Calculated properties

B3LYP-D4/C-PCM with no outer waters predicts that aqueous-phase [Co(SO₄)(OH)(H₂O)₄]− (octahedral, quartet, ligand bound by 1 sulfuryl O; ligand, in any protonation state: sulfate) has a bond distance d(O–H) for the H with the most positive atomic charge of 0.971 Å, a zero-point energy correction of 334.9 kJ mol⁻¹ and a ligancy of Co of 6.

r2SCAN+rVV10 gives hydroxylated monoclinic ZrO₂(1̄11), with 4.5 bridging OH per nm², after replacing 4.5 OH per nm² by F (1.33 nm² cell) a change in the vacuum level from the unmodified surface, with potentials aligned deep in the slab of 0.84 eV.

ωB97X-D3(BJ) gives the gas-phase ligand exchange Ru(C2H5)Cp(CO)2 + Al(CH3)3 → Ru(CH3)Cp(CO)2 + Al(C2H5)(CH3)2 a r(Ru–C) for the bond formed in the first product of 2.12 Å, a Mayer's bond order for the new ruthenium-carbon bond in the first-listed product of 0.94, a Hirshfeld atomic charge of ruthenium in product 1 of 0.33 e, an Al–C internuclear separation for the new bond in the second-listed product of 1.96 Å, a Mayer bond order of the second product's new aluminum–carbon bond of 1.01 and a Hirshfeld partial charge q(Al) in the second product of 0.58 e.

harmonic transition-state theory on rev-vdW-DF2 predicts that the surface reaction N(CH₃)₂_ads → CH₃NCH₂_ads + H_ads on RhAl(110), Al/Rh termination (remark: this method missed its lab check on barriers) has a log10(k1/s⁻¹), forward step, T = 200 °C of 7.7, a log10(k1/s⁻¹), forward step, T = 300 °C of 8.6, a log10(k1/s⁻¹), forward step, T = 400 °C of 9.3 and a base-10 logarithm of the per-site reverse rate constant in s⁻¹ at 300 °C and unit coverages of 7.1.

ωB97M-V/SMD//B3LYP-D4 gives the aqueous cleavage of the Si-Br bond of Si(SiH3)3-Br (a cluster model of silicon after a halogen's etch) by HO2⁻ (keeping its O-O bond) (3 further explicit waters, etchant at 1 mol/L, associative path) (remark: this method missed its lab check; the change with temperature is unreliable; rough, as its top isn't a saddle) a maximum Gibbs energy rise from the reactants or any minimum to a later transition state at 80 °C of 40.1 kJ mol⁻¹ and a log₁₀(k_TST/s⁻¹) per bond (80 °C, [etchant] = 1 M) of 6.9.

transition-state theory on optB88-vdW//r2SCAN+rVV10 predicts that the reaction O-H* + HfCl4 → O-HfCl3* + HCl at a full inhibitor layer of aniline (bound by aniline + OH* → C6H6N* + H2O; 2.7 per nm²) on amorphous MoO₃, OH coverage 4.1 nm⁻² (native MoOx model) (1.46 nm² cell, gas at 10 Pa) (remark: not checked against measurements; from a constrained structure, not a true saddle; one patch of a glass that a learned potential made; with estimated vibrations) has an Ea(from adsorbed state, 250 °C) in the Arrhenius rate law of 0.46 eV, a log10(k/s⁻¹) from the adsorbed state at 250 °C of 8.7 and a log10 of the reactive uptake coefficient at 250 °C of 0.0.

ωB97M-V//ωB97X-D3(BJ) predicts that the gas-phase ion-pair formation e⁻ + MoOS2 → MoS2⁺ + O⁻ + e⁻ (remark: not checked against measurements; the double hybrid and the other functionals disagree) has a thermochemical threshold Eth(0 K) of 12.29 eV.

CCSD(T)//PBE0-D3(BJ) predicts that the gas-phase reaction Hf(MeCp)F3 → Hf(MeCp)F2 + F (remark: not checked against measurements) has a BDE at 298 K of 658.1 kJ mol⁻¹.

PBE0-D3(BJ) gives the gas-phase reaction SnH → Sn + H (remark: spin-orbit coupling is treated only roughly) a BDE at 298 K of 229.0 kJ mol⁻¹ and a ΔS_rxn at 298 K and 1 bar of 70 J/(mol K).

PBEsol on HSE06 geometries gives a Sb_Si center in sinoite (Si₂N₂O) (charge 0, spin 1/2, about C1 symmetry, nucleus: N with 2 Si at 1.71 to 1.72 Å and 1 Sb at 2.02 Å, 2.02 Å from the atom with the most spin) an isotropic ¹⁴N hfcc of 9.38 MHz, a ¹⁴N dipolar HFCC A_dip (A∥ = A_iso + 2A_dip) of 1.23 MHz, a CQ(¹⁴N) of -2.66 MHz and an atomic spin population (Voronoi partitioning) of 0.023 electrons.

DFT (r2SCAN) gives Hf₀.₅Zr₀.₅O₂:Al (6.25 cat%) in the monoclinic P21/c phase with compensating V_O on 1.56% of sites (clamped to the polar phase's (111) plane at +1% biaxial strain, in its own lowest orientation, one quasi-random Hf15Zr15Al2O63 cell) (remark: not checked against measurements; the monoclinic phase is strongly distorted; linear only in small fields) a mean strain-clamped static permittivity, electronic plus ionic of 29.8, a clamped out-of-plane static permittivity, long axis ≈55° and twofold axis ≈55° from the film normal, normal within its acute angle of 23.6, a lowest principal clamped static permittivity ε^S of 17.7, a middle eigenvalue of the static dielectric tensor at fixed strain of 27.1 and an ε_max^S (static, largest principal value) of 44.7.

r2SCAN with a full core hole predicts that an O atom (of a hydroxyl; neighbours In at 2.14 Å (which has 6 O), In at 2.17 Å (5 O); H at 0.967 Å; 0.97 Å from the defect) at interstitial H (charge +1; as a hydroxyl; nearest metals In at 2.6 Å, In at 2.7 Å, Ga at 3.0 Å, Ga at 3.1 Å and Zn at 3.1 Å) in amorphous InGaZnO4 of low density (5.24 g/cm³) (1 eV broadening, energy scale calibrated to ZnO's measured peak) (remark: not checked against measurements; a learned potential made the glass) has an O K-edge absorption cross section at the 1st of 3 peaks of 1.30 Mb, an O K-edge XAS intensity at the top of peak 2 of 3 (as a cross section) of 0.89 Mb and an O K-edge NEXAFS cross section at the 3rd of 3 maxima of 0.40 Mb.

PBE0-D3(BJ) on r2SCAN+rVV10 geometries gives one Xe atom in hydrogenated amorphous carbon (a-C:H) with 36% H (modelled as C96H54) (at one cell's lowest site, centred 2.62 Å from the nearest atom of the undisturbed glass, closest contact Xe to H 2.72 Å) (remark: not checked against measurements; the glass is a bond-switching model) an E(host + dissolved gas) − E(host) − E(free gas) of -0.25 eV.

LAK on r2SCAN geometries gives a Zn atom (neighbours O at 1.87, 1.90 and 2.03 Å; nearest metal In at 2.80 Å; 1.8 Å from the defect) at an O vacancy (charge +1; the missing O was bonded to 1 In and 2 Zn; nearest metals Zn at 1.8 Å, In at 2.0 Å, Zn at 2.3 Å, Zn at 3.4 Å and Zn at 3.5 Å) in amorphous oxide of In and Zn in the atomic ratio 1:1 (remark: a learned potential made the glass; this form is never the stable one in HSE06) a s-channel spin population in the atom's projector augmented-wave sphere of 0.026 electrons, a p-electron spin moment of the atom within its PAW sphere of 0.046 electrons and a l = 2 spin population in the atom's PAW augmentation sphere of 0.016 electrons.

DFT-PBEsol predicts that tetragonal Zr₄CuP (P4/mcc) (r2SCAN structure) has a ρλ along the a axis at constant λ of 19.7 ×10⁻¹⁶ Ω m², a ρλ along the c axis at constant λ of 12.3 ×10⁻¹⁶ Ω m² and a ρ×λ figure of merit (constant mean free path, from the isotropic average of the conductivity tensor) of 16.4 ×10⁻¹⁶ Ω m².

r2SCAN+rVV10 predicts that the etch step (*CH2)(*O)2SiF + HF(g) + HF(g) → (*CH2)(*O)SiF2 + *OH + HF(g) (HF breaking the Si-O back bond, with a second HF as the proton's relay; CH2 in place of one of the site's O neighbours) on hydroxylated (101) face of α-cristobalite (SiO₂) bearing 4.9 Q³ silanols per nm² (1.63 nm² cell) has a lower bound on the imaginary frequency of the transition state of 229 cm^-1.

LAK on r2SCAN geometries gives an O atom (neighbours In at 2.01 Å (which has 5 O), In at 2.07 Å (5 O), In at 2.08 Å (6 O); 2.83 Å from the defect) at an O vacancy (charge 0; the missing O was bonded to 3 In; nearest metals In at 1.7 Å, In at 1.8 Å, In at 2.2 Å, In at 3.2 Å and Ga at 3.6 Å) in amorphous phase of In-Ga-Zn-O with 3:1:1 cation stoichiometry (remark: such values missed their lab check; a learned potential made the glass) an oxygen-17 quadrupolar coupling C_Q of 4.08 MHz and an electric-field-gradient (EFG) asymmetry η of 0.76.

hybrid DFT (HSE06) predicts that B on Ge's site in zinc-blende SiGe (F-43m) (an ordered alloy, in its lowest form at each charge) (remark: not checked against measurements) has an isotropic elastic dipole in charge state -1 with the Fermi level at the VBM (positive for lattice expansion) of -11.9 eV.

RPBE predicts that the (112) symmetric tilt grain boundary about the [11̄0] axis in θ-CuAl₂, with Si replacing Al (1.21 solute atoms per nm²) (remark: not checked against measurements; may include another fault beside the boundary; a lower structure may exist) has an E_seg at the most stable site vs. the same site type in bulk CuAl₂ (negative if bound) of -0.03 eV.

HSE06//r2SCAN+rVV10 predicts that the reaction O(surface) + H2S(g) → S(surface) + H2O(g) on rearranged form of bare β-Ga2O3(010), after replacing 0.7 O per nm² by S (1.37 nm² cell) (remark: not checked against measurements) has an avg. reaction energy, zero to current coverage of -1.38 eV.

r2SCAN+rVV10 predicts that MoCl5 adsorbed on a full inhibitor layer of butanoic acid (bound by nPrCOOH → C4H7O* + O* + ½ H2; 4.0 per nm²), less one molecule per cell, on clean tungsten (110) surface (1.48 nm² cell) (remark: not checked against measurements) has an adsorption energy of the intact molecule, negative when bound of -3.51 eV.

binary-encounter-Bethe (BEB) theory on Hartree-Fock orbitals with an ωB97M-V threshold predicts that gaseous GeCl3(OCH2CF3) (name: trichloro(2,2,2-trifluoroethoxy)germane) (remark: not checked against measurements) has a total electron-impact ionization cross section at 12 eV of 0.0480 Å², a total electron-impact ionization cross section at 15 eV of 0.962 Å², a total electron-impact ionization cross section at 20 eV of 4.19 Å², a total electron-impact ionization cross section at 30 eV of 10.0 Å², a total electron-impact ionization cross section at 50 eV of 15.8 Å² and a total electron-impact ionization cross section at 70 eV of 17.7 Å².

r2SCAN+rVV10 predicts that wurtzite-type AlN with zinc substituted on 4.17% and silicon on 4.17% of the cation sites (stress-free, one quasi-random Al44Zn2Si2N48 cell) has a c-axis longitudinal acoustic velocity with piezoelectric stiffening of 11.00 km/s.

transition-state theory on rev-vdW-DF2 with r2SCAN+rVV10's prefactor predicts that an adsorbed Ti monomer on the p(2×2) buckled-dimer phase of clean Si(100) (remark: the same calculation in r2SCAN+rVV10 missed its lab check on barriers; assumes that the spin changes freely along the path) has a per-path rate constant for hopping in the lowest-barrier direction at 25 °C of 3.5e-14 s⁻¹, a per-path rate constant for hopping in the lowest-barrier direction at 100 °C of 7.2e-09 s⁻¹, a per-path rate constant for hopping in the lowest-barrier direction at 250 °C of 0.0083 s⁻¹ and a per-path rate constant for hopping in the lowest-barrier direction at 400 °C of 19 s⁻¹.